r²SCAN gives ZnGeSb (space group #164) a D(E) averaged from about 0.2 eV below to about 0.2 eV above E_F of 0.171 states/eV per atom.
LDA gives Ir2CuAl (space group #99) a D(E) averaged from about 0.2 eV below to about 0.2 eV above E_F of 0.774 states/eV per atom and an average v_F of 3.452 10⁵ m/s.
LDA predicts that PdPt2Te3Se3 (space group #146) has a D(E) averaged from about 0.2 eV below to about 0.2 eV above E_F of 0.406 states/eV per atom.
BLYP predicts that InAl2BSb4 (space group #160) has a D(E) averaged from about 0.2 eV below to about 0.2 eV above E_F of 0.065 states/eV per atom.
r²SCAN predicts that Si7C (space group #115) (+0.5% biaxial strain in the (001) plane) (remark: doubtful: the average over energy may be far from the value at the Fermi level itself, and can even change the other way) has a D(E) averaged from about 0.2 eV below to about 0.2 eV above E_F of 0.024 states/eV per atom.
HSEsol+SOC predicts that W5Mo3 (space group P4/mmm) has a D(E) averaged from about 0.2 eV below to about 0.2 eV above E_F of 0.353 states/eV per atom.
HSE06 gives silver hydride (AgH) (space group #194) a D(E) averaged from about 0.2 eV below to about 0.2 eV above E_F of 0.079 states/eV per atom.
r²SCAN predicts that Sr2Fe2OSe2F2 (space group #139) (at 8 GPa) (remark: doubtful: two programs disagree under PBEsol) has a D(E) averaged from about 0.2 eV below to about 0.2 eV above E_F of 0.227 states/eV per atom and a spin polarisation of the electronic states near the Fermi level of -97.66 %.
r²SCAN predicts that YAgGe (space group #186) has a D(E) averaged from about 0.2 eV below to about 0.2 eV above E_F of 0.116 states/eV per atom.
r²SCAN gives Cr3Co4Zn (space group #166) a D(E) averaged from about 0.2 eV below to about 0.2 eV above E_F of 0.781 states/eV per atom, a spin polarisation of the electronic states near the Fermi level of 71.07 % and a largest atomic spin magnetic moment of 1.410 μ_B.
HSE06 gives Sc2Ni2Ge (space group #71) a D(E) averaged from about 0.2 eV below to about 0.2 eV above E_F of 0.437 states/eV per atom.
HSE06 predicts that V2B3 (space group #63) (+2% uniaxial strain along [100]) has a D(E) averaged from about 0.2 eV below to about 0.2 eV above E_F of 0.302 states/eV per atom, a ΔE vs. the undeformed cell of 5.105 meV per atom and an applied uniaxial stress (σ > 0 for tension) of 9.982 GPa.
LDA predicts that Ca2IrCuC (space group P4/mmm) has a D(E) averaged from about 0.2 eV below to about 0.2 eV above E_F of 0.345 states/eV per atom.
PBEsol gives Hf4ZnSnN2 (space group #187) a D(E) averaged from about 0.2 eV below to about 0.2 eV above E_F of 0.337 states/eV per atom, a Voigt–Reuss–Hill shear modulus of 93.22 GPa, a Young's modulus (Voigt–Reuss–Hill average) of 233.8 GPa, a second-order elastic constant C11 of 279.2 GPa, a second-order elastic constant C12 of 89.21 GPa and a second-order elastic constant C13 of 109.0 GPa.
PBEsol gives InScCu4 (space group #216) a D(E) averaged from about 0.2 eV below to about 0.2 eV above E_F of 0.111 states/eV per atom.
PBEsol+SOC predicts that NdIrSi3 (space group #107) (on the lattice of NdCoSi3) has a D(E) averaged from about 0.2 eV below to about 0.2 eV above E_F of 1.054 states/eV per atom, a largest atomic spin magnetic moment of 2.887 μ_B and a highest atom-resolved orbital moment m_L in absolute value of 1.935 μ_B.
r²SCAN gives SrLaZr2O6 (space group #121) a D(E) averaged from about 0.2 eV below to about 0.2 eV above E_F of 0.367 states/eV per atom.
MS-PBEl predicts that CaNiPd (space group Imma) has a D(E) averaged from about 0.2 eV below to about 0.2 eV above E_F of 0.762 states/eV per atom.
r²SCAN predicts that Fe3Co4Ge2 (space group #164) has a D(E) averaged from about 0.2 eV below to about 0.2 eV above E_F of 0.433 states/eV per atom, a spin polarisation of the electronic states near the Fermi level of -28.53 %, a Voigt–Reuss–Hill shear modulus of 95.60 GPa, a Young's modulus (Voigt–Reuss–Hill average) of 245.4 GPa, a second-order elastic constant C11 of 346.6 GPa and a second-order elastic constant C12 of 126.7 GPa.
PBEsol predicts that HfTiMoCo (space group #99) (on the lattice of HfTiMoPt) has a D(E) averaged from about 0.2 eV below to about 0.2 eV above E_F of 0.984 states/eV per atom, an average v_F of 3.146 10⁵ m/s, a spin polarisation of the electronic states near the Fermi level of -7.24 % and a largest atomic spin magnetic moment of 0.563 μ_B.
HSE06 predicts that RuCuIn (space group #129) has a D(E) averaged from about 0.2 eV below to about 0.2 eV above E_F of 0.418 states/eV per atom.
optB86b-vdW predicts that MnPd2Ga (space group #225) has a D(E) averaged from about 0.2 eV below to about 0.2 eV above E_F of 0.497 states/eV per atom, an average v_F of 6.177 10⁵ m/s, a spin polarisation of the electronic states near the Fermi level of -21.27 % and a largest atomic spin magnetic moment of 3.721 μ_B.
TPSS predicts that Mo4WRu (space group #123) has a D(E) averaged from about 0.2 eV below to about 0.2 eV above E_F of 0.998 states/eV per atom.
HSE06 gives BaAg2Ga (space group #166) a D(E) averaged from about 0.2 eV below to about 0.2 eV above E_F of 0.474 states/eV per atom, an average v_F of 6.508 10⁵ m/s, a Voigt–Reuss–Hill shear modulus of 16.81 GPa, a Young's modulus (Voigt–Reuss–Hill average) of 44.12 GPa, a second-order elastic constant C11 of 82.65 GPa and a second-order elastic constant C12 of 33.55 GPa.
PBEsol gives TiNiGa (space group #189) (+0.5% biaxial strain in the (10-10) plane) a D(E) averaged from about 0.2 eV below to about 0.2 eV above E_F of 0.658 states/eV per atom, a ΔE vs. the undeformed cell of 0.614 meV per atom and an average of the two in-plane principal stresses (tension taken as positive) of 1.337 GPa.
PBEsol predicts that C5Sn3 (space group #160) has a D(E) averaged from about 0.2 eV below to about 0.2 eV above E_F of 0.189 states/eV per atom.
LDA predicts that TaZr2SiC4 (space group #156) (at 4.5 GPa) has a D(E) averaged from about 0.2 eV below to about 0.2 eV above E_F of 0.443 states/eV per atom.
PBEsol+SOC predicts that Sc4IrPd3 (space group #123) (remark: doubtful) has a D(E) averaged from about 0.2 eV below to about 0.2 eV above E_F of 0.580 states/eV per atom.
AM05 gives Pd2Ag3 (space group #166) a D(E) averaged from about 0.2 eV below to about 0.2 eV above E_F of 0.451 states/eV per atom.
BEEF-vdW gives Mn2FeGa (space group #123) a D(E) averaged from about 0.2 eV below to about 0.2 eV above E_F of 0.784 states/eV per atom, an average v_F of 2.200 10⁵ m/s, a spin polarisation of the electronic states near the Fermi level of 40.68 % and a largest atomic spin magnetic moment of 2.579 μ_B.
rMS-RPBEl gives Be5Zr (space group #191) a D(E) averaged from about 0.2 eV below to about 0.2 eV above E_F of 0.281 states/eV per atom.
LAK gives As3BN4 (space group #215) (on the lattice of In3BN4) a D(E) averaged from about 0.2 eV below to about 0.2 eV above E_F of 0.564 states/eV per atom.